Calculated properties

crystal  space group  case  lab value  method  remark  result
tetragonal PbAgSeF  P4/nmm  biaxial ε_∥ = -1.5%, (001) plane  -  PBEsol  -  lowest Γ-point phonon frequency excluding acoustic modes (imaginary reported as negative) 40.10 cm⁻¹; direction-averaged optical dielectric constant 10.45; polarization-averaged long-wavelength refractive index 3.232
orthorhombic Ni6CuNb  Cmmm  biaxial ε_∥ = -3%, (001) plane  -  HSE06  -  average DOS within approximately ±0.2 eV of the Fermi level 0.373 states/eV per atom; E(ε) − E(0) 21.49 meV/atom; half-trace of the in-plane stress tensor (compression negative) -9.841 GPa
AlSnTe3  P-31m  -  -  optPBE-vdW  without LO-TO splitting  top zone-centre optical mode 258 cm⁻¹
MgLaPdSi2  I-4m2  -  -  HSE06  -  E_f -0.86 eV/atom
MgCd2HgSeTe3  Cm  -  -  PET-OMat-S (machine-learned potential)  -  atomic volume 34.4 Å³/atom
SrZn2AgGa  I4mm  -  -  PBEsol  -  E_f -0.27 eV/atom
tetragonal AlPtLaSi2  I4mm  -  -  SCAN+rVV10  -  E_f -0.98 eV/atom
monoclinic Nb2TaTe6H3  Cm  -  -  r²SCAN+D3(BJ)  -  lowest Γ-point phonon frequency excluding acoustic modes (imaginary reported as negative) 105.6 cm⁻¹
Sr2ThLi2S5  C2/m  -  -  r2SCAN  -  E_f -2.15 eV/atom
monoclinic Pb6Se3TeS2  C2/m  -  -  r2SCAN  -  conduction-band effective mass 0.15 mₑ
tetragonal NbAgRb2O4  I-42m  -  -  TM  -  atomic volume 20.3 Å³/atom
Cd5S4Se  R3m  at 2 GPa  -  HSE06  without LO-TO splitting  top zone-centre optical mode 307 cm⁻¹
monoclinic SnAu2S3  Cc  -  -  GW (G0W0 from r²SCAN)  -  calculated bandgap 1.06 eV
monoclinic Li5Na3S4  Pm  -  -  MACE-MPA-0+D3(BJ) (machine-learned potential)  -  θ_D from elastic constants 353.5 K
PbZn4Se2Te3  R3m  -  -  r2SCAN  -  atomic volume 29.3 Å³/atom
orthorhombic Ti2LaKO6  Imm2  -  -  PBEsol+U  -  calculated bandgap 2.30 eV
AgPtCuAl  Pmmm  -  -  HISS  -  atomic volume 14.5 Å³/atom
rhombohedral Sb2S2Te  R-3m  -  -  r²SCAN+D3(BJ)  -  unit cell dimension a 4.019 Å; lattice constant c 28.70 Å; density 5.401 g/cm^3; mean NN distance 2.772 Å; distance from antimony to the closest atom in its first coordination shell 2.684 Å; first-shell Sb bond distance (max.) 2.684 Å
trigonal AlIn5As2Sb4  P3m1  biaxial ε_∥ = +1%, (0001) plane  -  PBEsol  -  atomic volume 31.9 Å³/atom
LaPd4Pt  Cmmm  -  -  PET-OMat-S (machine-learned potential)  -  E_f -0.63 eV/atom
cubic TiSr2GeO6  Fm-3m  -  -  rigid-ion Morse (force field)  -  lowest Γ-point phonon frequency excluding acoustic modes (imaginary reported as negative) 149.2 cm⁻¹
β-dimagnesium silicide  -  uniaxial strain ∥ [001]: +2.4%  unstrained Mg2Si (antifluorite, Fm-3m): band gap = 0.77 eV (0 K, indirect)  r²SCANh  -  calculated bandgap 0.71 eV
LiGaS2  I-42d  -  -  MACE-MPA-0 (machine-learned potential)  -  B_0 46 GPa
tetragonal Zr4Ti  I4/m  -  -  PET-OMat-S (machine-learned potential)  -  E_f 0.06 eV/atom